DFT results

DFT (PBEsol) predicts that Ti₂Ta₂NbWCo₂ (P-4m2, No. 115) ((2,2) superlattice) has a formation energy of -0.12 eV per atom.
DFT (PBEsol) gives BaSr₂TeSe₂ (Cc, No. 9) a hole mass (harmonic mean over directions) of 0.401 m_e.